Computed values

Ti2SnSi3O12 (space group P1)
functional: GGA-PBEsol
enthalpy of mixing ΔH_mix from the P2 end members TiSiO4 and SnSiO4: -1.250 meV/atom